B2GP-PLYP-D3(BJ)//ωB97X-D3(BJ) gives gaseous CF3CH2I (name: 1,1,1-trifluoro-2-iodoethane) (remark: not checked against measurements) an adiabatic electron affinity EA_ad of 1.08 eV and an anion VDE of 2.86 eV.

r2SCAN-D4//ωB97X-D3(BJ) gives gaseous CH2=CHCN (name: acrylonitrile) (remark: this method's mean absolute error is over its lab check's limit; more diffuse functions might bind the anion more; the ion is at best metastable; a dipole-bound anion wouldn't show in this basis) an adiabatic electron affinity EA_ad of 0.20 eV.

B2GP-PLYP-D3(BJ)//ωB97X-D3(BJ) gives gaseous SiHMe2Cl (name: chlorodimethylsilane) (remark: the ion is at best metastable) an adiabatic electron affinity EA_ad of -0.80 eV.

B2GP-PLYP-D3(BJ)//ωB97X-D3(BJ) predicts that gaseous WHF3 (name: trifluorohydridotungsten) (remark: not checked against measurements; a ground state's spin is unsure) has an adiabatic electron affinity EA_ad of 1.44 eV and an anion VDE of 2.51 eV.

ωB97M-V//ωB97X-D3(BJ) predicts that gaseous VBr (name: vanadium monobromide) (remark: not checked against measurements; a ground state's spin is unsure) has an adiabatic electron affinity EA_ad of 1.22 eV and an anion VDE of 1.27 eV.

r2SCAN-D4//ωB97X-D3(BJ) predicts that gaseous TaMeCl3 (name: trichloro(methyl)tantalum) (remark: not checked against measurements; a ground state's spin is unsure) has an adiabatic electron affinity EA_ad of 1.29 eV and an anion VDE of 1.76 eV.

r2SCAN-D4//ωB97X-D3(BJ) predicts that gaseous BEtCl2 (name: dichloro(ethyl)borane) (remark: not checked against measurements; the ion is at best metastable) has an adiabatic electron affinity EA_ad of 0.22 eV and an anion VDE of 1.29 eV.

B2GP-PLYP-D3(BJ)//ωB97X-D3(BJ) gives gaseous SiHCl2I (name: dichloroiodosilane) (remark: not checked against measurements) an adiabatic electron affinity EA_ad of 0.90 eV and an anion VDE of 2.57 eV.

ωB97M-V//ωB97X-D3(BJ) gives gaseous CH3CH (remark: not checked against measurements; a ground state's spin is unsure) an adiabatic electron affinity EA_ad of 0.36 eV.

ωB97M-V//ωB97X-D3(BJ) predicts that gaseous GaMe2(NHtBu) (name: (tert-butylamido)dimethylgallium) (remark: not checked against measurements; the ion is at best metastable) has an adiabatic electron affinity EA_ad of -0.25 eV and an anion VDE of 0.61 eV.

PBE0-D3(BJ)//ωB97X-D3(BJ) gives gaseous NbCl (name: niobium monochloride) (remark: not checked against measurements; a ground state's spin is unsure) an adiabatic electron affinity EA_ad of 1.11 eV and an anion VDE of 1.26 eV.

B2GP-PLYP-D3(BJ)//ωB97X-D3(BJ) predicts that gaseous guan (name: the neutral radical of the N,N'-diisopropyl-2-dimethylamidoguanidinato ligand) has an adiabatic electron affinity EA_ad of 2.09 eV.